LAK on r²SCAN geometries predicts that an H atom (neighbours Zn at 1.63 Å (which has 4 O), Zn at 1.71 Å (3 O); nearest O at 2.51 and 2.55 Å) at interstitial H (charge -1; as H on metal; nearest metals Zn at 1.6 Å, Zn at 1.7 Å, In at 2.8 Å, Zn at 2.8 Å and Zn at 3.3 Å) in amorphous In-Zn oxide (In:Zn = 1:2) (remark: such values missed their lab check, which had only other elements; a learned potential made the glass; usually not the lowest form at this charge) has a quadrupolar coupling C_Q(²H) of 0.046 MHz and an EFG asymmetry parameter η of 0.80.
HSE06 on r²SCAN geometries gives an H atom (of a hydroxyl; nearest O at 0.974 and 1.93 Å; its O has Ga at 2.11 Å (which has 6 O), In at 2.27 Å (6 O), In at 2.57 Å (6 O)) at interstitial H (charge +1; as a hydroxyl; nearest metals Ga at 2.4 Å, In at 2.6 Å, In at 2.7 Å, In at 2.8 Å and In at 3.1 Å) in amorphous In-Ga mixed oxide with a molar In-to-Ga ratio of 3:1 (remark: such values missed their lab check, which had only other elements; a learned potential made the glass) a quadrupolar coupling C_Q(²H) of 0.270 MHz and an EFG asymmetry parameter η of 0.02.
LAK on r²SCAN geometries gives an H atom (neighbours Zn at 1.72 Å (which has 3 O), Zn at 1.83 Å (3 O), Ga at 2.08 Å (4 O); nearest O at 2.46 and 2.65 Å) at an O vacancy holding one H (charge +1; as H on metal; the missing O was bonded to 1 Ga and 3 Zn; nearest metals Zn at 1.9 Å, Zn at 1.9 Å, Ga at 2.0 Å, Zn at 2.4 Å and Zn at 3.7 Å) in amorphous Ga-Zn mixed oxide with a molar Ga-to-Zn ratio of 1:1 (remark: such values missed their lab check, which had only other elements; a learned potential made the glass) a quadrupolar coupling C_Q(²H) of 0.053 MHz and an EFG asymmetry parameter η of 0.43.
r²SCAN gives an H atom (neighbours In at 1.90 Å (which has 5 O), In at 2.00 Å (5 O); nearest O at 2.71 and 2.72 Å) at an O vacancy holding one H (charge -1; as H on metal; the missing O was bonded to 2 In and 2 Zn; nearest metals In at 2.2 Å, In at 2.3 Å, Zn at 2.4 Å, Ga at 2.9 Å and Zn at 3.0 Å) in amorphous phase of In-Ga-Zn-O with 2:1:3 cation stoichiometry (remark: such values missed their lab check, which had only other elements; a learned potential made the glass; it may ionize in a larger cell; metals trap two of the electrons, and in HSE06 such forms are almost never as stable as charge +1) a quadrupolar coupling C_Q(²H) of 0.034 MHz and an EFG asymmetry parameter η of 0.70.
HSE06 on r²SCAN geometries gives an H atom (neighbours Zn at 1.67 Å (which has 3 O), In at 1.94 Å (5 O); nearest O at 2.49 and 2.62 Å; H at 2.30 Å) at an O vacancy holding two H (charge 0; as two H on metals; the missing O was bonded to 3 In and 1 Zn; nearest metals In at 2.1 Å, In at 2.1 Å, Zn at 2.3 Å, In at 2.5 Å and Zn at 2.9 Å) in amorphous In-Ga-Zn oxide (In:Ga:Zn = 3:1:1) (remark: such values missed their lab check, which had only other elements; a learned potential made the glass) a quadrupolar coupling C_Q(²H) of 0.071 MHz and an EFG asymmetry parameter η of 0.14.
r²SCAN gives an H atom (neighbours Ga at 1.61 Å (which has 3 O), Ga at 2.05 Å (4 O); nearest O at 2.51 and 2.55 Å) at an O vacancy holding two H (charge +2; as one H on metal and a hydroxyl; the missing O was bonded to 2 Ga and 1 Zn; nearest metals Ga at 1.8 Å, Ga at 1.9 Å, Zn at 2.6 Å, Ga at 2.9 Å and Ga at 3.7 Å) in amorphous phase of In-Ga-Zn-O with 1:4:1 cation stoichiometry (remark: such values missed their lab check, which had only other elements; a learned potential made the glass) a quadrupolar coupling C_Q(²H) of 0.080 MHz and an EFG asymmetry parameter η of 0.03.
HSE06 on r²SCAN geometries gives an H atom (neighbours Ga at 1.62 Å (which has 3 O), Zn at 1.77 Å (3 O); nearest O at 2.79 and 2.83 Å) at an O vacancy holding one H (charge +1; as H on metal; the missing O was bonded to 1 In, 1 Ga and 1 Zn; nearest metals Ga at 1.9 Å, Zn at 2.2 Å, Zn at 2.7 Å, In at 3.0 Å and Ga at 3.7 Å) in amorphous phase of In-Ga-Zn-O with 2:1:2 cation stoichiometry (remark: such values missed their lab check, which had only other elements; a learned potential made the glass) a quadrupolar coupling C_Q(²H) of 0.080 MHz and an EFG asymmetry parameter η of 0.23.
r²SCAN gives an H atom (of a hydroxyl; nearest O at 0.976 and 2.17 Å; its O has Ga at 1.88 Å (which has 4 O), Ga at 1.94 Å (5 O)) at interstitial H (charge +1; as a hydroxyl; nearest metals Ga at 2.4 Å, Ga at 2.5 Å, Ga at 3.0 Å, Ga at 3.1 Å and Ga at 3.2 Å) in a-Ga₂O₃ (remark: such values missed their lab check, which had only other elements; a learned potential made the glass) a quadrupolar coupling C_Q(²H) of 0.263 MHz and an EFG asymmetry parameter η of 0.09.
r²SCAN gives an H atom (neighbours Ga at 1.61 Å (which has 4 O), In at 2.14 Å (4 O); nearest O at 2.45 and 2.47 Å) at an O vacancy holding one H (charge -1; as H on metal; the missing O was bonded to 1 In, 2 Ga and 1 Zn; nearest metals In at 1.6 Å, Ga at 2.0 Å, Ga at 2.1 Å, Zn at 2.7 Å and Ga at 3.5 Å) in amorphous phase of In-Ga-Zn-O with 2:3:1 cation stoichiometry (remark: such values missed their lab check, which had only other elements; a learned potential made the glass; it may ionize in a larger cell; metals trap two of the electrons, and in HSE06 such forms are almost never as stable as charge +1) a quadrupolar coupling C_Q(²H) of 0.071 MHz and an EFG asymmetry parameter η of 0.09.
LAK on r²SCAN geometries predicts that an H atom (neighbours In at 1.79 Å (which has 5 O), In at 1.80 Å (5 O); nearest O at 2.39 and 2.53 Å) at interstitial H (charge -1; as H on metal; nearest metals In at 1.8 Å, In at 1.8 Å, Ga at 3.0 Å, Ga at 3.1 Å and In at 3.3 Å) in amorphous In-Ga mixed oxide with a molar In-to-Ga ratio of 2:1 (remark: such values missed their lab check, which had only other elements; a learned potential made the glass; usually not the lowest form at this charge) has a quadrupolar coupling C_Q(²H) of 0.091 MHz and an EFG asymmetry parameter η of 0.14.
LAK on r²SCAN geometries gives an H atom (of a hydroxyl; nearest O at 0.986 and 1.76 Å; its O has In at 2.09 Å (which has 5 O), In at 2.16 Å (6 O)) at interstitial H (charge +1; as a hydroxyl; nearest metals Ga at 2.4 Å, In at 2.5 Å, In at 2.5 Å, Zn at 2.7 Å and Ga at 2.9 Å) in amorphous phase of In-Ga-Zn-O with 1:3:2 cation stoichiometry (remark: such values missed their lab check, which had only other elements; a learned potential made the glass) a quadrupolar coupling C_Q(²H) of 0.223 MHz and an EFG asymmetry parameter η of 0.12.
LAK on r²SCAN geometries gives an H atom (of a hydroxyl; nearest O at 1.001 and 1.60 Å; its O has Zn at 2.01 Å (which has 3 O), In at 2.17 Å (5 O)) at an O vacancy holding two H (charge +2; as one H on metal and a hydroxyl; the missing O was bonded to 3 In and 1 Zn; nearest metals Zn at 1.8 Å, In at 2.2 Å, In at 2.3 Å, In at 2.8 Å and In at 3.0 Å) in amorphous In-Zn mixed oxide with a molar In-to-Zn ratio of 1:1 (remark: such values missed their lab check, which had only other elements; a learned potential made the glass) a quadrupolar coupling C_Q(²H) of 0.185 MHz and an EFG asymmetry parameter η of 0.07.
HSE06 on r²SCAN geometries predicts that an H atom (neighbours Zn at 1.68 Å (which has 3 O), Zn at 1.74 Å (3 O); nearest O at 2.58 and 2.63 Å) at an O vacancy with one H 2.1 Å away (charge -1; as H on metal; the missing O was bonded to 1 Ga and 2 Zn; the metals nearest to the vacant site are Ga at 1.4 Å, Zn at 1.7 Å, Zn at 1.7 Å, Zn at 2.9 Å and Ga at 3.2 Å) in amorphous Ga-Zn mixed oxide with a molar Ga-to-Zn ratio of 1:5 (remark: such values missed their lab check, which had only other elements; a learned potential made the glass; metals trap two of the electrons, and in HSE06 such forms are almost never as stable as charge +1) has a quadrupolar coupling C_Q(²H) of 0.055 MHz and an EFG asymmetry parameter η of 0.45.
r²SCAN predicts that an H atom (neighbours In at 1.89 Å (which has 5 O), In at 1.93 Å (5 O), In at 2.31 Å (5 O); nearest O at 2.53 and 2.57 Å) at an O vacancy with one H 3.7 Å away (charge +1; as H on metal; the missing O was bonded to 3 In and 1 Zn; the metals nearest to the vacant site are Zn at 1.6 Å, In at 2.1 Å, In at 2.6 Å, Zn at 3.0 Å and In at 3.0 Å) in amorphous phase of In-Ga-Zn-O with 5:1:3 cation stoichiometry (remark: such values missed their lab check, which had only other elements; a learned potential made the glass) has a quadrupolar coupling C_Q(²H) of 0.038 MHz and an EFG asymmetry parameter η of 0.51.
HSE06 on r²SCAN geometries predicts that an H atom (neighbours Zn at 1.69 Å (which has 2 O), Zn at 1.82 Å (3 O); nearest O at 2.54 and 2.58 Å) at an O vacancy with one H 2.2 Å away (charge -1; as H on metal; the missing O was bonded to 1 In, 1 Ga and 2 Zn; the metals nearest to the vacant site are Zn at 1.4 Å, Ga at 1.5 Å, Zn at 2.0 Å, In at 2.4 Å and Zn at 3.4 Å) in amorphous In-Ga-Zn oxide (In:Ga:Zn = 4:2:3) (remark: such values missed their lab check, which had only other elements; a learned potential made the glass; it may ionize in a larger cell; metals trap two of the electrons, and in HSE06 such forms are almost never as stable as charge +1; the sign means little, as η is near 1) has a quadrupolar coupling C_Q(²H) of 0.032 MHz and an EFG asymmetry parameter η of 0.96.
r²SCAN gives an H atom (of a hydroxyl; nearest O at 0.970 and 2.35 Å; its O has Ga at 2.01 Å (which has 4 O), Ga at 2.01 Å (3 O)) at interstitial H (charge -1; as a hydroxyl; nearest metals Ga at 2.4 Å, Ga at 2.5 Å, Ga at 2.6 Å, Ga at 3.1 Å and Ga at 3.2 Å) in amorphous Ga-Zn mixed oxide with a molar Ga-to-Zn ratio of 5:1 (remark: such values missed their lab check, which had only other elements; a learned potential made the glass; metals trap two of the electrons; includes a lasting rearrangement of the glass) a quadrupolar coupling C_Q(²H) of 0.289 MHz and an EFG asymmetry parameter η of 0.04.
r²SCAN predicts that an H atom (of a hydroxyl; nearest O at 0.977 and 1.74 Å; its O has Zn at 1.98 Å (which has 4 O), In at 2.09 Å (5 O), In at 2.52 Å (6 O)) at interstitial H (charge -1; as a hydroxyl; nearest metals In at 2.4 Å, In at 2.5 Å, In at 2.6 Å, Zn at 2.6 Å and In at 2.9 Å) in amorphous In-Zn mixed oxide with a molar In-to-Zn ratio of 2:1 (remark: such values missed their lab check, which had only other elements; a learned potential made the glass; the structure isn't a minimum in HSE06; it may ionize in a larger cell; metals trap two of the electrons, and in HSE06 such forms are almost never as stable as charge +1; includes a lasting rearrangement of the glass) has a quadrupolar coupling C_Q(²H) of 0.248 MHz and an EFG asymmetry parameter η of 0.06.
r²SCAN predicts that an H atom (neighbours Ga at 1.58 Å (which has 3 O), Ga at 1.98 Å (4 O); nearest O at 2.35 and 2.54 Å) at an O vacancy with one H 2.4 Å away (charge -1; as H on metal; the missing O was bonded to 3 Ga; the metals nearest to the vacant site are Ga at 1.4 Å, Zn at 2.0 Å, Ga at 2.3 Å, Zn at 3.0 Å and Ga at 3.2 Å) in amorphous phase of In-Ga-Zn-O with 1:2:1 cation stoichiometry (remark: such values missed their lab check, which had only other elements; a learned potential made the glass; metals trap two of the electrons, and in HSE06 such forms are almost never as stable as charge +1) has a quadrupolar coupling C_Q(²H) of 0.071 MHz and an EFG asymmetry parameter η of 0.32.
HSE06 on r²SCAN geometries predicts that an H atom (neighbours Ga at 1.52 Å (which has 3 O); nearest O at 2.44 and 2.44 Å) at interstitial H (charge -1; as H on metal; nearest metals Ga at 1.5 Å, Ga at 2.6 Å, Ga at 2.7 Å, In at 2.8 Å and Ga at 3.1 Å) in amorphous In-Ga oxide (In:Ga = 1:5) (remark: such values missed their lab check, which had only other elements; a learned potential made the glass; usually not the lowest form at this charge; includes a lasting rearrangement of the glass) has a quadrupolar coupling C_Q(²H) of 0.090 MHz and an EFG asymmetry parameter η of 0.08.
r²SCAN gives an H atom (neighbours In at 1.79 Å (which has 5 O); nearest O at 2.58 and 2.81 Å; H at 2.29 Å) at an O vacancy holding two H (charge 0; as two H on metals; the missing O was bonded to 3 In; nearest metals In at 2.2 Å, In at 2.3 Å, In at 2.4 Å, In at 3.2 Å and In at 3.2 Å) in a-In₂O₃ (remark: such values missed their lab check, which had only other elements; a learned potential made the glass) a quadrupolar coupling C_Q(²H) of 0.052 MHz and an EFG asymmetry parameter η of 0.17.
r²SCAN gives an H atom (neighbours Ga at 1.58 Å (which has 3 O); nearest O at 2.69 and 2.69 Å) at an O vacancy holding one H (charge +1; as H on metal; the missing O was bonded to 2 In and 1 Ga; nearest metals Ga at 1.8 Å, In at 2.5 Å, In at 2.5 Å, Zn at 3.2 Å and In at 3.6 Å) in amorphous phase of In-Ga-Zn-O with 5:1:6 cation stoichiometry (remark: such values missed their lab check, which had only other elements; a learned potential made the glass) a quadrupolar coupling C_Q(²H) of 0.071 MHz and an EFG asymmetry parameter η of 0.15.
HSE06 on r²SCAN geometries gives an H atom (neighbours Ga at 1.69 Å (which has 3 O), Ga at 1.70 Å (3 O); nearest O at 2.70 and 2.78 Å) at an O vacancy holding two H (charge +2; as one H on metal and a hydroxyl; the missing O was bonded to 2 Ga and 1 Zn; nearest metals Ga at 1.8 Å, Ga at 1.9 Å, Zn at 2.6 Å, Zn at 3.2 Å and Ga at 3.4 Å) in amorphous phase of In-Ga-Zn-O with 1:3:6 cation stoichiometry (remark: such values missed their lab check, which had only other elements; a learned potential made the glass) a quadrupolar coupling C_Q(²H) of 0.078 MHz and an EFG asymmetry parameter η of 0.34.
r²SCAN gives an H atom (neighbours Ga at 1.58 Å (which has 4 O); nearest O at 2.54 and 2.54 Å) at an O vacancy holding two H (charge 0; as two H on metals; the missing O was bonded to 2 In and 1 Ga; nearest metals Ga at 1.9 Å, Ga at 2.7 Å, In at 2.9 Å, Ga at 3.2 Å and In at 3.3 Å) in amorphous In-Ga oxide (In:Ga = 1:2) (remark: such values missed their lab check, which had only other elements; a learned potential made the glass) a quadrupolar coupling C_Q(²H) of 0.079 MHz and an EFG asymmetry parameter η of 0.02.
HSE06 on r²SCAN geometries gives an H atom (neighbours Zn at 1.75 Å (which has 2 O), In at 1.88 Å (5 O); nearest O at 2.55 and 2.62 Å) at an O vacancy holding one H (charge -1; as H on metal; the missing O was bonded to 1 In and 2 Zn; nearest metals Zn at 1.6 Å, Zn at 1.8 Å, In at 1.8 Å, In at 2.8 Å and Zn at 2.8 Å) in amorphous In-Ga-Zn oxide (In:Ga:Zn = 1:1:4) (remark: such values missed their lab check, which had only other elements; a learned potential made the glass; metals trap two of the electrons, and in HSE06 such forms are almost never as stable as charge +1) a quadrupolar coupling C_Q(²H) of 0.046 MHz and an EFG asymmetry parameter η of 0.57.